r2SCAN meta-GGA gives Zr$_{2}$SnSb$_{2}$ (P4/mbm, no. 127) a real permittivity ε′ at 633 nm of 5.7 and an imaginary relative permittivity (2nk) at 633 nm of 21.

r2SCAN+rVV10 gives C$_{7}$H$_{5}$FO$_{3}$ (P2$_{1}$/c, no. 14) an electron occupation of the 2p subshell per carbon atom of 2.6, a centre of gravity of the occupied C 2p states with respect to the top of the valence band of -5.18 eV, an electron occupation of the 1s subshell per hydrogen atom of 0.6, a centre of gravity of the occupied H 1s states with respect to the top of the valence band of -6.46 eV, an electron occupation of the 2p subshell per oxygen atom of 4.6 and a centre of gravity of the occupied O 2p states with respect to the top of the valence band of -4.67 eV.

r2SCAN+rVV10 predicts that SrPt$_{2}$Bi$_{2}$ (P2$_{1}$/m, no. 11) has an electron occupation of the 5d subshell per platinum atom of 9.2, a barycentre of the filled part of the Pt 5d band referenced to the Fermi energy of -3.23 eV, an electron occupation of the 6s subshell per bismuth atom of 1.8, a barycentre of the filled part of the Bi 6s band referenced to the Fermi energy of -11.35 eV, an electron occupation of the 6p subshell per bismuth atom of 3.5 and a barycentre of the filled part of the Bi 6p band referenced to the Fermi energy of -3.57 eV.

r2SCAN+rVV10 predicts that RbKPdSe2 (Imm2) has a conduction-band density-of-states effective mass of 2.6 m₀, a CB effective density of states at 300 K of 1e+20 cm⁻³, a gap to the next-higher conduction band of 2.71 eV, a hole effective mass of 1.6 m₀, a hole DOS effective mass of 6.3 m₀ and a valence band effective density of states N$_{v}$ at 300 K of 4e+20 cm⁻³.

r2SCAN+rVV10 shifted to the HSE06 gap predicts that Cs$_{2}$PaOBr$_{5}$ (I4mm, no. 107) has a long-wavelength limit of the optical refractive index n$_{∞}$ of 1.78, a high-frequency relative permittivity of 3.17, a 589 nm refractive index of 1.82, a static electronic birefringence of 0.001, a birefringence value (Δn) at λ = 589 nm of 0.003 and a V$_{d}$ of 30.

HSE06 hybrid DFT gives RbNb$_{3}$O$_{6}$(TeO$_{3}$)$_{2}$ (Pbcm, no. 57) a calculated minimum direct band gap of 3.94 eV, a calculated band gap with SOC of 3.85 eV and a calculated minimum direct band gap with spin-orbit coupling of 3.94 eV.

r2SCAN+U gives potassium iron(III) diphosphate (P2$_{1}$/c, no. 14) a formation energy per atom of -2.41 eV atom⁻¹.

r2SCAN meta-GGA predicts that Co$_{2}$ZnC (R-3m, no. 166) has a magnitude of e²qQ/h at the Zn site of 23.3 MHz, a highest Zn NQR frequency of 7.00 MHz, a V$_{zz}$ at the C nucleus of 0.59 ×10²¹ V/m² and a (V$_{xx}$ − V$_{yy}$)/V$_{zz}$ at the C site of 0.00.

r2SCAN meta-GGA predicts that La$_{3}$Al (Pm-3m, no. 221) has an imaginary part of the interband dielectric function at 3 eV of 8.7 and an imaginary part of the interband dielectric function at 5 eV of 6.3.

r2SCAN meta-GGA gives AgAuSe (Cmcm, no. 63) an energy above the convex hull of 22 meV atom⁻¹, a crystal binding energy relative to isolated atoms of 3.05 eV atom⁻¹, a crystal density of 8.92 g/cm3 and a formation energy per atom including spin-orbit coupling of -0.097 eV atom⁻¹.

r2SCAN meta-GGA predicts that Remeika phase Sm$_{3}$Ir$_{4}$Sn$_{13}$ has a Sm 5d projected DOS at the Fermi level (states/eV per Sm atom) of 0.41, an Ir 5d projected DOS at the Fermi level (states/eV per Ir atom) of 0.21, a Sn 5s projected DOS at the Fermi level (states/eV per Sn atom) of 0.045 and a Sn 5p projected DOS at the Fermi level (states/eV per Sn atom) of 0.27.

r2SCAN+rVV10 predicts that RbSb$_{2}$ (C2/m, no. 12) has a bulk modulus of 19 GPa.